Computed values

DFT-PBEsol predicts that the (001) surface of rock-salt BaSe [Fm-3m] (16.4 Å film) has an EA of 2.54 eV. Experimentally, BaSe (cubic, Fm-3m) has an electron affinity of 0.95 eV (298 K).

PBE+D3(BJ) gives a sheet of WMoSe4 [Pmma] (2 layers) an average nearest-neighbor distance of 2.531 Å, a thickness t measured between outermost atomic centres of 9.754 Å and an average interlayer distance d of 6.392 Å.